Calculated properties

According to PBE0-D3(BJ)//ωB97X-D3(BJ), the pre-reaction complex of the gas-phase protolysis MoO2(CH3O)Br + CH3OH → MoO2(CH3O)2 + HBr (S = 0) (remark: not checked against measurements) has a ΔH_298 with respect to the isolated reactants of -41.1 kJ mol⁻¹.
According to PW6B95-D3(BJ)//ωB97X-D3(BJ), the pre-reaction complex of the gas-phase protolysis Hf(CH3O)(NH2)3 + NH3 → Hf(NH2)4 + CH3OH (S = 0) (remark: not checked against measurements) has a ΔH_298 with respect to the isolated reactants of -48.2 kJ mol⁻¹.